Within TM, Y2ScInN4 (Cmmm) ((001) in-plane biaxial strain of +1.2%) is found to have a theoretical band gap of 0.83 eV.
Within HSE, ordered Sn0.5Ge2.5C (Cmm2) is found to have a theoretical band gap of 0.00 eV.